Simulation summary

CaRhSn in No. 129 by SevenNet-l3i5 (machine-learned potential) -> max. Γ phonon freq. (computed cell) 179.2 1/cm